* NaBi(CO3)2 in R-3: a learned potential height above the crystal of the lowest other structure that a search finds, as a learned potential, and not DFT, relaxes both -11 meV per atom
* YCH in C2/m: a learned potential height above the crystal of the lowest other structure that a search finds, as a learned potential, and not DFT, relaxes both 57 meV per atom